## Si dangling bond (backed by three C) with N in place of the Si near the interface of SiO2 on the polar faces of 4H-SiC (model 3), 0.7 Å into the 4H-SiC from interface 1, the Si face, (0001), of 4H-SiC against SiO2
HISS results
remark: one site in one model; shallow levels aren't counted
stable charge state in the p-type limit (EF at the top of the 4H-SiC valence band): 1 e
lowest-formation-energy charge state at the 4H-SiC conduction band minimum: -1 e

## interstitially incorporated C close to where the Al₂O₃ film meets the 4H-SiC(0001) substrate, 2.8 Å into the amorphous Al2O3 from interface 1, the Si face, (0001), of 4H-SiC against Al2O3, bonded to 1 Al + 2 O at charge +2, bonded to 2 Al + 1 H + 1 O at charge -2
TASK results
remark: one site in one model; shallow levels aren't counted; its rebonding leaves an atom further out short of a bond; the defect moves or rebonds away from this site; its depth differs with its charge
stable charge state in the p-type limit (EF at the top of the 4H-SiC valence band): 2 e
lowest-formation-energy charge state at the 4H-SiC conduction band minimum: -2 e